{"formula": "wurtzite GaN", "sg": "P63mc", "case": "Cr on Ga's site, charge +1, spin 1, about C3v symmetry, nucleus: Ga with 4 N at 1.93 to 1.99 Å, 3.2 Å from the atom with the most spin, mean of 6 alike", "xc": "PBEsol on HSE06 geometries", "e²qQ/h for ⁶⁹Ga [MHz]": 14.6, "Voronoi atomic spin population ρ [electrons]": 0.009}
{"formula": "beta-Ga2O3", "sg": "C2/m", "case": "N on O's site, charge 0, spin 1/2, on the O site with 3 Ga at a mean 1.87 Å, about Cs symmetry, nucleus: Ga with 5 O at 1.95 to 2.11 Å and 1 N at 1.96 Å, 1.96 Å from the atom with the most spin", "xc": "PBEsol on HSE06 geometries", "e²qQ/h for ⁶⁹Ga [MHz]": -23.3, "Voronoi atomic spin population ρ [electrons]": -0.003}